{"formula": "OI-HfO2", "case": "calculated at 600 K", "xc": "DFT (r2SCAN)", "lattice thermal conductivity [W/(m K)]": 7.0, "isotopically pure lattice thermal conductivity [W/(m K)]": 7.0, "lattice thermal conductivity in 100 nm grains [W/(m K)]": 5.0, "lattice thermal diffusivity [mm²/s]": 2.0, "isochoric heat capacity [MJ/(m³ K)]": 3.46, "heat capacity weighted anharmonic linewidth percent of frequency": 3.2}
{"formula": "Ge1 O9 Rb2 Si3", "sg": "P63/m", "case": "calculated at 600 K", "xc": "DFT (r2SCAN)", "lattice thermal conductivity (a) [W/(m K)]": 2.1, "lattice thermal conductivity (b) [W/(m K)]": 2.1, "lattice thermal conductivity (c) [W/(m K)]": 3.2}
{"formula": "Tl2Nb6VCl18", "sg": "R-3", "case": "at 600 K", "xc": "r2SCAN+U", "lattice thermal conductivity (a) [W/(m K)]": 0.28, "lattice thermal conductivity (b) [W/(m K)]": 0.28, "lattice thermal conductivity (c) [W/(m K)]": 0.35}
{"formula": "Ga2 Ni1 O6 Te1", "sg": "C2/c", "case": "calculated at 600 K", "xc": "r2SCAN+U", "lattice thermal conductivity (a) [W/(m K)]": 3.3, "lattice thermal conductivity (b) [W/(m K)]": 3.2, "lattice thermal conductivity (c) [W/(m K)]": 5.0}
{"formula": "Ca6 S1 Se5", "sg": "C2/m", "case": "calculated at 600 K", "xc": "r2SCAN+rVV10", "lattice thermal conductivity (a) [W/(m K)]": 5.0, "lattice thermal conductivity (b) [W/(m K)]": 4.8, "lattice thermal conductivity (c) [W/(m K)]": 5.0}
{"formula": "Ba6As3O", "sg": "Cmc21", "case": "at 300 K", "xc": "r2SCAN+rVV10", "remark": "metallic, and in good metals electrons carry most of the heat; the lattice part leaves out scattering by electrons, so may be too high", "lattice thermal conductivity [W/(m K)]": 0.88, "isotopically pure lattice thermal conductivity [W/(m K)]": 0.88, "lattice thermal conductivity in 100 nm grains [W/(m K)]": 0.67, "lattice thermal diffusivity [mm²/s]": 0.83, "isochoric heat capacity [MJ/(m³ K)]": 1.06, "heat capacity weighted anharmonic linewidth percent of frequency": 3.0}
{"formula": "MnTi(PO4)2", "sg": "P21/m", "case": "at 600 K", "xc": "r2SCAN+U", "lattice thermal conductivity [W/(m K)]": 2.9, "isotopically pure lattice thermal conductivity [W/(m K)]": 2.9, "lattice thermal conductivity in 100 nm grains [W/(m K)]": 2.4, "lattice thermal diffusivity [mm²/s]": 1.0, "isochoric heat capacity [MJ/(m³ K)]": 2.94, "heat capacity weighted anharmonic linewidth percent of frequency": 3.9}
{"formula": "Ba3 S5 Si1", "sg": "I4/mcm", "case": "calculated at 300 K", "xc": "r2SCAN+rVV10", "lattice thermal conductivity [W/(m K)]": 0.94, "isotopically pure lattice thermal conductivity [W/(m K)]": 0.96, "lattice thermal conductivity in 100 nm grains [W/(m K)]": 0.81, "lattice thermal diffusivity [mm²/s]": 0.66, "isochoric heat capacity [MJ/(m³ K)]": 1.42, "heat capacity weighted anharmonic linewidth percent of frequency": 3.8}